Calculated properties

first-order quasi-harmonic phonons in HSE06 (with r2SCAN's k-mesh correction) predicts that MgHgTe2 (space group R3m) has a vibrationally corrected HSE06 volume V at T = 300 K of 34.77 A^3/atom and a fraction of the positive contribution to thermal expansion canceled by modes with negative Grüneisen parameters at 300 K (HSE06) of 34 %. first-order quasi-harmonic phonons in HSE06 (with r2SCAN's k-mesh correction) predicts that Ti2Si (space group I4/mcm) has a vibrationally corrected HSE06 volume V at T = 300 K of 15.40 A^3/atom and a fraction of the positive contribution to thermal expansion canceled by modes with negative Grüneisen parameters at 300 K (HSE06) of 0.00 %.